Simulation summary

crystal & symmetry & method & S$_1$ exciton binding energy (BSE) [eV] & energy separation from S$_1$ to the first bright excitonic state [meV] \\
\hline
cesium hydride (CsH) & P-6m2 & the Bethe-Salpeter equation (on r2SCAN's bands) & 0.523 & 0.000 \\